Calculated properties

| crystal | case | theory | remark | result |
|---|---|---|---|---|
| vapor-phase conversion of RhCl(PF₃) into RhH(NH₂)Cl(PF₃) via NH₃ oxidative addition | - | r²SCAN-D4//ωB97X-D3(BJ) | the same calculation in ωB97M-V missed its lab check on activation energies | H(TS) − H(separated reactants) at 298 K on the triplet (S = 1) surface 56.0 kJ mol⁻¹ |
| Ag in place of one Rh atom 0.7 Å below the stepped Rh(211) surface | - | BEEF-vdW on rescaled rev-vdW-DF2 geometries | the same calculation in rev-vdW-DF2 missed its lab check on pure metals | formation energy of substitutional Ag on the Rh site (referenced to the elemental solids) 0.09 eV; energy of segregation from the corresponding site 4.5 Å deep to this site (negative if favorable) -1.06 eV |
| perovskite phase of CaHfO$_{3}$ | biaxially strained (001) film, ε = -3%, space group P21/m, pseudo-cubic frame with a ≤ b | r²SCAN+rVV10 | not checked against measurements | lattice parameter a 3.857 Å; unit-cell dimension b 3.857 Å; unit-cell dimension c 4.061 Å; V$_{cell}$/Z 60.39 Å3; average bond angle at anions shared by neighboring octahedra 144.5 deg; maximum deviation of the cell angles from 90° 1.9 deg |
| amorphous SiO2 with 4.1 OH per nm² | reaction O-H* + HfCl4 → O-HfCl3* + HCl at a full inhibitor layer of trimethoxy(propyl)silane (bound by Si(nPr)(OMe)3 + H* → SiC5H13O2* + CH4O; 2.8 per nm²), less one molecule per cell,, 1.45 nm² cell | r²SCAN+rVV10 | an unconfirmed saddle; one patch of a glass that a learned potential made; the slab has a lower form | q$_{Bader}$ of the reacting O atom at the transition state -1.48 e; q$_{Bader}$ of the reacting H atom at the transition state 0.50 e; q$_{Bader}$ of the reacting Hf atom at the transition state 2.55 e; q$_{Bader}$ of the reacting Cl atom at the transition state -0.54 e |
| amorphous In-Ga-Zn-O (In:Ga:Zn = 2:1:2) | Zn atom (bonded to 3 O and 1 H; to 4 O without the defect; 1.72 Å from the defect) at an O vacancy holding one H (charge +1; as H on metal; the missing O was bonded to 1 In, 1 Ga and 1 Zn; nearest metals Ga at 1.6 Å, Zn at 2.0 Å, In at 2.4 Å, Zn at 3.5 Å and Zn at 3.7 Å) | LAK on r²SCAN geometries | such values missed their lab check; a learned potential made the glass | ⁶⁷Zn NQCC (C_Q) -22.1 MHz |
| gaseous PdOF⁻ | triplet, anion of: fluorooxopalladium | r²SCAN-D4//ωB97X-D3(BJ) | the singlet is spin-contaminated, so the true gap is probably about twice this | electronic energy difference (singlet minus triplet) 0.34 eV |
| reaction NiCp(NO)(g) + 3 SiH2I2(g) → NiSi2(s) + SiI2(g) + 2 C2H2(g) + CO(g) + NH3(g) + 4 HI(g) | - | rev-vdW-DF2 | this method missed its lab check, putting depositions too far uphill | electronic reaction energy ΔE$_{r}$ 5.05 eV; reaction free energy ΔG(T = 200 °C, p$_{i}$ = 1 bar for each gas) 1.33 eV; reaction free energy ΔG(T = 300 °C, p$_{i}$ = 1 bar for each gas) 0.61 eV; reaction free energy ΔG(T = 400 °C, p$_{i}$ = 1 bar for each gas) -0.11 eV |
| otherwise H-terminated Si(001)-2×1 | band of the antisymmetric deformation of SiH3 bonded to Si (2 modes per cell) at the reacting site after the step Si2H6(g) → Si2H5* + H* (at the two atoms of one dimer (bare Si and bare Ge)), computational cell 2.4 nm² in area | rev-vdW-DF2 | not checked against measurements; the product may have lower forms | surface-normal component of the infrared intensity per cell 34 km/mol |
| an isolated pair of neutral Se and Bi atoms | lowest electronic state found, relative to the separate atoms | scalar-relativistic ωB97M-V | not checked against measurements; lacks spin-orbit coupling, which matters here | energy relative to the separated atoms at R = 1.8 Å 5.679 eV; energy relative to the separated atoms at R = 2 Å 0.009 eV; energy relative to the separated atoms at R = 2.2 Å -2.189 eV |
| gas-phase reaction TiF2(OH)2 → TiF(OH)2 + F | - | a collision-limit estimate on ωB97M-V//PBE0-D3(BJ) | not checked against measurements | upper bound on log10(k∞/s⁻¹) at 200 °C -43.2; upper bound on log10(k∞/s⁻¹) at 300 °C -32.7; upper bound on log10(k∞/s⁻¹) at 400 °C -25.4 |
| [Zn(C$_{3}$H$_{4}$N$_{2}$)(OH)(H$_{2}$O)$_{3}$]+ in aqueous media | trigonal bipyramidal, singlet, ligand bound by 1 ring N, protonated at ring N; ligand, in any protonation state: pyrazole | ωB97M-V/SMD//B3LYP-D4 with no outer waters | - | highest occupied molecular orbital (HOMO) energy -9.911 eV; ε$_{LUMO}$ (orbital may be diffuse) 0.481 eV; solvation energy from a continuum solvent model -330.8 kJ mol⁻¹; dipole moment about the center of mass 9.00 D |
| gas-phase dissociation GaCl2(NHtBu) → GaCl2 + NHtBu | - | B2GP-PLYP-D3(BJ)//ωB97X-D3(BJ) | not checked against measurements | D_0 3.54 eV |
| gas-phase dissociative electron attachment e⁻ + SiH2(NMe2) → SiH2 + NMe2⁻ | - | CCSD(T)//ωB97X-D3(BJ) | not checked against measurements | 0 K thermochemical limit for the reaction 2.46 eV |
| gas-phase reaction [In(OH)3]2 → 2 In(OH)3 | - | PBE0-D3(BJ) | not checked against measurements | ΔH_298K of dissociation 195.3 kJ mol⁻¹; reaction entropy at 298 K and 1 bar 159 J/(mol K) |
| clean monoclinic HfO$_{2}$($\bar{1}$11) surface | C atom (bonded to 2 H and C, and to Hf of the surface; one of 2 alike) of intact adsorbed C2H4, coverage = 0.76/nm2 | r²SCAN+rVV10 | - | d_C-H 1.09 Å; d_C-C 1.33 Å; C–Hf(surf) bond length 2.90 Å; z − z(top heavy atom of the adsorbate-free surface) 1.6 Å |
| Hf$_{0.5}$Zr$_{0.5}$O$_{2}$ in the tetragonal P42/nmc structure with Mg replacing 3.12% of the cations, charge-balanced by vacancies on 1.56% of the O sites | epitaxially strained to the (111) plane of the polar phase at +2% biaxial strain, in its own lowest-energy orientation, single Zr$_{16}$Hf$_{15}$MgO$_{63}$ SQS | r2SCAN | not checked against measurements; the tetragonal cell is distorted, and is tetragonal only on average | average ion-clamped dielectric constant ε$_{∞}$ 4.78 |